Q: What does hybrid DFT (HSE06) give for an Ir_Ga center in ZB gallium arsenide (charge 0, spin 1, about Cs symmetry, nucleus: As with 4 Ga at 2.45 to 2.46 Å, 6.19 Å from the atom with the most spin, mean of 4 alike) (remark: the ground state is unsure)?
A: The CQ(⁷⁵As) is 5.80 MHz, the quadrupole asymmetry parameter is 0.20, the N↑ − N↓ in the atom's Voronoi cell is 0.021 electrons, the s-orbital spin population in the atom's PAW sphere is 0.003 electrons and the atomic p spin population ρp (PAW sphere) is 0.009 electrons.